DFT results

r2SCAN meta-GGA predicts that hexagonal Hf2PN (P63/mmc) has a ρλ product along the least favorable axis of 48.8 ×10⁻¹⁶ Ω m².
r2SCAN meta-GGA gives monoclinic NiPt6Cu5 (P2/m) a ρλ product along the least favorable axis of 12.3 ×10⁻¹⁶ Ω m² and a spin polarization P of the electric current of 49 %.
r2SCAN meta-GGA predicts that monoclinic Rh2Pt6Cu (C2/m) has a ρλ product along the least favorable axis of 10.8 ×10⁻¹⁶ Ω m² and a spin polarization P of the electric current of 12 %.
r2SCAN meta-GGA gives Pt6ZnSn (P4/mmm) a ρλ product along the least favorable axis of 11.4 ×10⁻¹⁶ Ω m².
r2SCAN meta-GGA predicts that hexagonal Ti3Rh2Ga3 (P-62m) has a ρλ product along the least favorable axis of 36.9 ×10⁻¹⁶ Ω m².
r2SCAN meta-GGA predicts that orthorhombic TaAlGe (F222) has a ρλ product along the least favorable axis of 17.2 ×10⁻¹⁶ Ω m².
r2SCAN meta-GGA predicts that hexagonal CaAg2In (P63/mmc) has a ρλ product along the least favorable axis of 16.7 ×10⁻¹⁶ Ω m².
r2SCAN meta-GGA gives monoclinic SrLa2Ni4Ga2 (C2/m) a ρλ product along the least favorable axis of 28.4 ×10⁻¹⁶ Ω m².
r2SCAN meta-GGA predicts that tetragonal BaAgAu2Sn (I-4m2) has a ρλ product along the least favorable axis of 31.7 ×10⁻¹⁶ Ω m².
r2SCAN meta-GGA predicts that orthorhombic Nb2PtZn (Pmmm) has a ρλ product along the least favorable axis of 13.1 ×10⁻¹⁶ Ω m².
r2SCAN meta-GGA predicts that monoclinic Pt5Al (C2/m) has a ρλ product along the least favorable axis of 13.6 ×10⁻¹⁶ Ω m².
r2SCAN meta-GGA predicts that orthorhombic Pt2MnGe (Cmcm) has a ρλ product along the least favorable axis of 28.3 ×10⁻¹⁶ Ω m² and a spin polarization P of the electric current of 45 %.
r2SCAN meta-GGA gives monoclinic MgGa6Sn2 (C2/m) a ρλ product along the least favorable axis of 11.3 ×10⁻¹⁶ Ω m².
r2SCAN meta-GGA predicts that orthorhombic Ti2Mo3Si3 (Ibam) has a ρλ product along the least favorable axis of 26.9 ×10⁻¹⁶ Ω m².
r2SCAN+rVV10 gives monoclinic La4Sb2AsP (P2/m) a ρλ product along the least favorable axis of 252 ×10⁻¹⁶ Ω m².
r2SCAN meta-GGA predicts that tetragonal ScCoNiP2 (I-4m2) has a ρλ product along the least favorable axis of 38.7 ×10⁻¹⁶ Ω m².
r2SCAN meta-GGA predicts that ZnInGa (C2/m) has a ρλ product along the least favorable axis of 13.8 ×10⁻¹⁶ Ω m².
r2SCAN meta-GGA gives rhombohedral La3Mg7In2 (R-3m) a ρλ product along the least favorable axis of 21.0 ×10⁻¹⁶ Ω m².
r2SCAN meta-GGA gives Zr4MoRu3 (P4/mmm) a ρλ product along the least favorable axis of 22.4 ×10⁻¹⁶ Ω m².
r2SCAN meta-GGA gives monoclinic MoAs2 (molybdenum diarsenide) (C2/m) a ρλ product along the least favorable axis of 47.0 ×10⁻¹⁶ Ω m².
r2SCAN meta-GGA gives orthorhombic Nb2Zn3Ga3 (Pmmm) a ρλ product along the least favorable axis of 15.8 ×10⁻¹⁶ Ω m².
r2SCAN meta-GGA predicts that orthorhombic Ce2AmN3 (Immm) has a ρλ product along the least favorable axis of 157 ×10⁻¹⁶ Ω m².
r2SCAN meta-GGA predicts that tetragonal PtZnGa (P4/nmm) has a ρλ product along the least favorable axis of 10.7 ×10⁻¹⁶ Ω m².
r2SCAN meta-GGA predicts that Pd2InGa (P4/mmm) has a ρλ product along the least favorable axis of 11.5 ×10⁻¹⁶ Ω m².
r2SCAN meta-GGA gives SrNi2Ga2 (Fddd) a ρλ product along the least favorable axis of 22.5 ×10⁻¹⁶ Ω m².
r2SCAN meta-GGA predicts that orthorhombic Mn2GaV2Se8 (Imm2) has a ρλ product along the least favorable axis of 268 ×10⁻¹⁶ Ω m² and a spin polarization P of the electric current of 98 %.
r2SCAN meta-GGA gives hexagonal Cu3Sb (tricopper antimonide) (P63/mmc) a ρλ product along the least favorable axis of 16.6 ×10⁻¹⁶ Ω m².
r2SCAN+rVV10 gives orthorhombic Y4AlSe3 (Cmmm) a ρλ product along the least favorable axis of 26.9 ×10⁻¹⁶ Ω m².
r2SCAN+rVV10 predicts that CuNb2S4 (P3m1) has a ρλ product along the least favorable axis of 796 ×10⁻¹⁶ Ω m² and a spin polarization P of the electric current of -3 %.
r2SCAN meta-GGA gives orthorhombic Ta6W5Mo (Immm) a ρλ product along the least favorable axis of 7.46 ×10⁻¹⁶ Ω m².
r2SCAN meta-GGA predicts that orthorhombic Sc2TiNi3 (Immm) has a ρλ product along the least favorable axis of 45.9 ×10⁻¹⁶ Ω m².
r2SCAN meta-GGA gives RbYbHfF7 (Cmcm) a ρλ product along the least favorable axis of 787 ×10⁻¹⁶ Ω m².